Simulation summary

| formula | symmetry | case | method | remark | result |
|---|---|---|---|---|---|
| BaMgGe | P213 | - | PBEsol | - | formation energy -0.5 eV/atom |
| Y$_4$Ag$_3$Zn | P4/mmm, No. 123 | Sn replacing Zn, 1/4 substitution | PBEsol | - | density of states within about 0.4 eV of the Fermi level 0.858 states/eV per atom |
| FeCo$_2$Pt$_5$Ni$_2$ | P2/m, No. 10 | (110) surface plane, t$_{film}$ = 4.6 Å | HSE06 | - | calculated band gap 0.0 eV |
| Nb$_3$VCr$_2$Co$_2$ | I4mm, No. 107 | - | r2SCAN+rVV10 | doubtful: a missing or small moment may come from starting with too little spin, or none | density of states within about 0.4 eV of the Fermi level 0.955 states/eV per atom; energy of mixing from V2CrCo and Nb2CrCo in the P4/mmm structure 45.31 meV/atom |
| CaCu$_3$O$_4$ | Cmmm, No. 65 | - | mBEEF | doubtful: it includes the strain energy of another functional's geometry | formation energy -1.4 eV/atom |
| Ti$_2$NbRu$_6$Al$_3$ | P-3m1, No. 164 | - | PET-MAD-S 1.6 (machine-learned potential) | - | formation energy -0.9 eV/atom |
| RuPt$_5$Pd$_4$ | P4/mmm, No. 123 | (110) surface plane, t$_{film}$ = 7.7 Å | HSE12s | - | calculated band gap 0.0 eV |
| Ca2CdSbBi | Cmc21 | (100) surface, 7.0 Å film | HISS | doubtful: it includes the strain energy of another functional's geometry | surface energy 0.8 J/m2 |
| monoclinic WMo₃ReS₁₀ | Cm, no. 8 | - | rev-vdW-DF2 | doubtful: it includes the strain energy of another functional's geometry | formation energy -1.0 eV/atom |
| Li$_2$TiF$_6$ (lithium hexafluorotitanate) | P-31m, No. 162 | - | OFR2 | - | formation energy -3.3 eV/atom |
| TiSnPt2S8 | P3m1 | neutral Pt vacancy (site 1 of 2), 36-atom cell | rVV10 | doubtful: the moment doesn't fit the electron count, so bands are partly filled on this k-mesh | net spin moment of the cell 2.75 μB; largest spin moment on one atom 0.401 μB |
| Sr$_2$Ca$_4$La | P3m1, No. 156 | neutral vacancy on the Ca sublattice (next to 6 Ca and 6 Sr), supercell of 28 atoms | r2SCAN | - | density of states within about 0.4 eV of the Fermi level 1.337 states/eV per atom |